We ran PBEsol on La6Al2CO (Fm-3m, No. 225) (remark: doubtful: the cell and its end members may not have kept one structure) and found that its mixing energy relative to La3AlC and La3AlO in the Pm-3m structure is -33.82 meV atom⁻¹.
We ran PBEsol on Hf4AlPC2 (P-6m2, No. 187) and found that its cell volume per atom is 15.6 Å³ per atom.
When TaNb3Au6 (Amm2, No. 38) is calculated with LDA (remark: doubtful: it includes the strain energy of another functional's geometry), the enthalpy of formation is -0.11 eV atom⁻¹.
When Mg5SSe4 (R3m, No. 160) is calculated with PBEsol, the cell volume per atom is 25.4 Å³ per atom.
When MgSc2ZrO (P4/mmm, No. 123) is calculated with PBEsol, the lowest ω_opt(Γ) (< 0 if imaginary) is 192.1 cm-1, the basal-plane resistivity due to electron-phonon scattering at 300 K is 26.45 μΩ-cm, the phonon-limited resistivity along the c axis at 300 K is 23.70 μΩ-cm, the electron-phonon interaction constant lambda is 0.317 and the mean free path l_e of conduction electrons at 300 K is 6.852 nm.
We ran r2SCAN on La2GaSi3 (Pmm2, No. 25) (with the lattice vectors of Sr2GaSi3) and found that its mean NN distance is 2.671 Å and its La-site bond length averaged over the 12 nearest neighbours is 3.352 Å.
We ran r2SCAN on CdZnPb2As4 (I-4, No. 82) and found that its lowest ω_opt(Γ) (< 0 if imaginary) is 43.90 cm-1.
When RuCu2 (I4/mmm, No. 139) is calculated with PBEsol, the calculated E_gap is 0.00 eV.
We ran N12 on Hf2SSeTe2 (Imm2, No. 44) and found that its enthalpy of formation is -0.87 eV atom⁻¹.
We ran AM05 on CaMgAl (Imma) and found that its N(E) within ~0.2 eV of E_F is 0.588 states/eV per atom.
We ran HSE06 on HfZrMoIr (P4mm, No. 99) and found that its calculated E_gap is 0.00 eV.
We ran r2SCAN on Y3CuSnS7 (P6_3, No. 173) and found that its enthalpy of formation is -1.69 eV atom⁻¹.
We ran PET-OMat-S (machine-learned potential) on TaRuIrCo (Pmmm, No. 47) (remark: without LO-TO splitting) and found that its ω_max(Γ) is 205 cm-1.
We ran HSE06 on PtAl (P4/nmm, No. 129) and found that its N(E) within ~0.4 eV of E_F is 0.234 states/eV per atom.
We ran PBEsol on HfZrPtS6 (P3m1) and found that its calculated smallest direct gap is 1.122 eV.
We ran SevenNet-l3i5 (machine-learned potential) on RuSi (ruthenium monosilicide) (Pnma, No. 62) and found that its cell volume per atom is 13.9 Å³ per atom.